Simulation summary

PET-OMAD-S (machine-learned potential) run on Ga₅N₃P₂ [R3̄m] finished: frequency of the lowest Γ-point optical mode (negative values denote imaginary frequencies) = 66.45 cm-1
MACE-MPA-0 (machine-learned potential) run on M-YTaO4 [C2/c] finished: frequency of the lowest Γ-point optical mode (negative values denote imaginary frequencies) = 105.3 cm-1
DFT-PBEsol run on CuMo₂B₂ [Immm] finished: frequency of the lowest Γ-point optical mode (negative values denote imaginary frequencies) = 209.2 cm-1, λ = 0.358, electron mean free path at 300 K = 7.118 nm
DFT-PBEsol run on Al₂CuCo [Pmc2₁] finished: frequency of the lowest Γ-point optical mode (negative values denote imaginary frequencies) = 61.91 cm-1, λ = 0.345, electron mean free path at 300 K = 8.669 nm
DFT-r2SCAN run on NbCrBa₂SO₅ [I4mm] (remark: not the ground state) finished: frequency of the lowest Γ-point optical mode (negative values denote imaginary frequencies) = 46.26 cm-1
DFT-HSE06 run on CdCN₂ [I4̄2d], +0.75% biaxial strain in the (100) plane finished: frequency of the lowest Γ-point optical mode (negative values denote imaginary frequencies) = 33.85 cm-1
HISS run on GaCoRuTi [F4̄3m], at 2 GPa finished: frequency of the lowest Γ-point optical mode (negative values denote imaginary frequencies) = 242.7 cm-1
DFT-PBEsol run on D022 Ni₃V, +0.8% uniaxial strain along [001] finished: frequency of the lowest Γ-point optical mode (negative values denote imaginary frequencies) = 212.0 cm-1